Calculated properties

At the DFT-PBEsol level, trigonal Ba₂SrAs₂ in P3̄m1, No. 164 shows a ρ_calc of 4.842 g/cc, an avg. NN distance r_NN of 3.245 Å, a lattice parameter along the a axis of 5.413 Å, a length of lattice vector c of 6.922 Å, an average distance from Sr to its 11 nearest neighbors of 3.578 Å and an average distance from Ba to its 11 nearest neighbors of 3.661 Å.
According to DFT-r2SCAN, trigonal V₆N in P3̄1m, No. 162 has a ρ_calc of 6.128 g/cc, an avg. NN distance r_NN of 1.968 Å, a lattice parameter along the a axis of 4.653 Å, a length of lattice vector c of 4.619 Å and a mean radius of the first coordination shell around the vanadium site of 1.968 Å.
According to DFT-r2SCAN, CuAu-ordered Ga2AsP in P-4m2 has a ρ_calc of 4.747 g/cc, an avg. NN distance r_NN of 2.393 Å, an average distance from P to its 4 nearest neighbors of 2.379 Å and an average distance from As to its 4 nearest neighbors of 2.434 Å.
According to DFT-PBEsol, tetragonal WPtAl₂ in P4/mmm, No. 123 has a ρ_calc of 12.42 g/cc, an avg. NN distance r_NN of 2.660 Å, a lattice parameter along the a axis of 4.411 Å, a length of lattice vector c of 2.975 Å and a ⟨d_NN⟩ (W site, 8-fold coordination) of 2.660 Å.